r2SCAN predicts that Hf2Pd9Ag (P4/mmm) has a ΔH_f of -0.63 eV/atom. r2SCAN predicts that PdCuAg2 (F-43m) has a ΔH_f of 0.01 eV/atom. r2SCAN+rVV10 gives GaGeTe3 (Cmc21) a ΔH_f of -0.15 eV/atom. r2SCAN predicts that Sc3AgAl2 (P4/mmm) has a ΔH_f of -0.40 eV/atom.